First-principles data

AlAgAu<sub>2</sub>Te<sub>4</sub> in No. 121, neutral silver vacancy defect, 32 atoms per supercell; DFT (r2SCAN); density of states within about 0.4 eV of the Fermi level: 0.577 states/eV per atom
Nb2Te3 in P21/m, (010) surface, 5.4 Å film; DFT (r2SCAN); mean distance to the nearest neighbour: 2.698 Å; distance between the film's outermost nuclei: 4.734 Å; shortest distance between two atoms: 2.560 Å
Bi<sub>4</sub>Y<sub>3</sub>Ca(010) surface in No. 13, thickness t = 8.8 Å; DFT (PBEsol); calculated band gap: 0.0 eV
VTi<sub>4</sub>Ge<sub>3</sub>(100) surface in No. 140, thickness t = 9.9 Å; DFT (r2SCAN); work function: 4.1 eV